Calculated properties

At the hybrid DFT (HSE06) level, a (111)-oriented Rh3Ga surface (Pm-3m) (6.6-Å-thick slab) shows a calculated energy gap of 0.0 eV.
At the r2SCAN+D3(BJ) level, YSi2 (P6/mmm) shows a D(E) averaged from about 0.4 eV below to about 0.4 eV above E_F of 0.497 states/eV per atom.
At the DFT (r2SCAN) level, neutral P on the As site (P_As) in Ga4P3As (P2221) (32 atoms per supercell) shows an average nearest-neighbor outward relaxation at the defect site of -0.055 angstrom and a greatest distance moved by any host atom of 0.056 angstrom.
According to DFT (PBEsol), the neutral Cd vacancy (V_Cd) (site 3 of 4) in Cd4Zn2S3Te3 (P1) (24 atoms per supercell) has a calculated maximum gap around the Fermi energy of 0.630 eV and a calculated electronic gap between occupied and empty levels of 0.000 eV.
According to PET-OMat-S (machine-learned potential), NbIrIn (P-62m) has an incompressibility of 181 GPa.
According to DFT (r2SCAN), a (110)-oriented Ti2InGa surface (P4/mmm) (4.1-Å-thick slab) has a calculated energy gap of 0.0 eV.
At the r2SCAN+D3(BJ) level, Zr2TiSe6 (P-31m) shows a calculated energy gap of 0.3 eV.
According to DFT (PBEsol), a substitutional Au impurity at the Mg site (Au_Mg) in MgLaNO (Pmc21) (1/8 substitution) (remark: doubtful) has a total magnetic moment per cell of 0.333 μB and a largest local magnetic moment (spin contribution) of 0.086 μB.
According to DFT (PBEsol), a (101)-oriented Th2Ge surface (I4/mcm) (11.6-Å-thick slab) has a D(E) averaged from about 0.2 eV below to about 0.2 eV above E_F of 1.038 states/eV per atom.
According to DFT (r2SCAN), Hg7BiO8 (Cm) (far pair) (remark: doubtful: it includes the strain energy of another functional's geometry) has a pair binding energy (negative = bound) of -1.211 eV.
According to DFT (LDA), the neutral La vacancy (V_La) (20-fold site) in Mg2La3Al7 (R-3m) (vs. pure elements, 48 atoms/cell) (remark: doubtful: it includes the strain energy of another functional's geometry) has a defect formation energy of 2.2 eV.
According to GAM, CoPd3 (R-3m) has a cell volume per atom of 15 Å³ per atom.
According to r2SCAN+SOC, the (110) surface of Ca4Au5In (P4/mmm) (10.1 Å film) (remark: doubtful) has a D(E) averaged from about 0.2 eV below to about 0.2 eV above E_F of 0.642 states/eV per atom.
At the hybrid DFT (HSE06) level, the neutral N vacancy (V_N) (next to 2 Al and 2 Ga) in GaAl2N3 (I-4m2) (vs. pure elements, 54 atoms/cell) (remark: doubtful: it includes the strain energy of another functional's geometry) shows a defect formation energy of 5.1 eV.
According to DFT (r2SCAN), the neutral Au vacancy (V_Au) (site 4 of 7) in Au14CuIn (Amm2) (32 atoms per supercell) has an average nearest-neighbor outward relaxation at the defect site of -0.055 angstrom and a greatest distance moved by any host atom of 0.111 angstrom.
At the DFT (PBEsol) level, a (100)-oriented SnGe2Si2 surface (C2/m) (film thickness: 10.1 Å, termination: H) shows an E_surf with the bulk solid and H2 molecules as reference states of 0.345 J m-2.
According to r2SCAN+SOC, a (100)-oriented SrPtZn surface (P4/nmm) (6.5-Å-thick slab) has a vacuum work function of 3.3 eV.
According to DFT (PBEsol), Ga4Al3P4As3 (Imm2) has a calculated maximum gap around the Fermi energy of 1.074 eV and a calculated electronic gap between occupied and empty levels of 1.074 eV.
At the r2SCAN+SOC level, Sc6AsS5 (C2/m) shows a cell volume per atom of 18 Å³ per atom.
At the r2SCAN+rVV10 level, a (010)-oriented TlHfSe2Cl surface (P21/m) (11.3-Å-thick slab) shows an ionization energy of 5.7 eV.
According to DFT (LDA), Y2Ni4AuAs3 (P-4m2) has a D(E) averaged from about 0.4 eV below to about 0.4 eV above E_F of 0.613 states/eV per atom.
According to hybrid DFT (HSE06), Ir substituting for Co (8-fold site) in Co3Cu2Al8 (Cmmm) (1 in 6) has a substitution energy E_sub of -1.9 eV.
According to BEEF-vdW, a (110)-oriented TiNb2V surface (F-43m) (4.5-Å-thick slab) has a magnetic moment per atom of 0.5 μB per atom.
At the MS1 level, a substitutional Hf impurity at the Bi site (Hf_Bi) in Ba2ScBiO6 (Fm-3m) (1/4 substitution) shows a calculated maximum gap around the Fermi energy of 2.106 eV and a calculated electronic gap between occupied and empty levels of 0.000 eV.